Calculated properties

Pb2CrO5 [C2/m] by r2SCAN -> mh* along c 1.2 mₑ, hole effective mass along b 1.4 mₑ
hexagonal ZnTe [P63mc] by r2SCAN+rVV10 -> average electron effective mass 0.13 mₑ; vs experimental value: ZnTe (F-43m): electron mass = 0.124 m_e